Computed values

According to HSE06, the (001) surface of UCrO4 in P21/c (5.3 Å film) has a magnetization M of 0.67 μB per atom.